Calculated properties

Crystal & Space group & System & Functional & Remark & Isotropic ¹⁷⁷Hf hyperfine coupling a [MHz] & Axial ¹⁷⁷Hf hyperfine coupling b (A∥ = a + 2b) [MHz] \\
\hline
monoclinic HfO2 & - & interstitial Cu complexed with Hf-site Y (Cu(i)–Y(Hf)), charge +1, spin 1/2, about C1 symmetry, nucleus: Hf with 7 O at 2.05 to 2.23 Å and 1 Cu at 2.55 Å, 2.55 Å from the atom with the most spin & HSE06 & hardly checked against measurements for such a metal; the isotropic part lacks core polarization & -5.68 & -0.30 \\
zircon-type HfSiO4 & - & Si-site P complexed with O-site N (PSi–NO), charge -1, spin 1/2, about C1 symmetry, nucleus: Hf with 8 O at 2.17 to 2.30 Å, with the most spin & HSE06 & hardly checked against measurements for such a metal; this charge is never the stable one; the orbital term is left out, and may be large; the isotropic part lacks core polarization & -139 & -19.5 \\
HfZrO4 (hafnium zirconium oxide) & Pc & Hf-site Y complexed with Zr-site Al (YHf–AlZr), polar orthorhombic phase, Hf and Zr in alternate (001) planes, charge -1, spin 1/2, about C1 symmetry, nucleus: Hf with 7 O at 2.01 to 2.29 Å, 3.22 Å from the atom with the most spin & r²SCAN on HSE06 geometries & this charge is never the stable one; the isotropic part lacks core polarization & -2.37 & 0.07 \\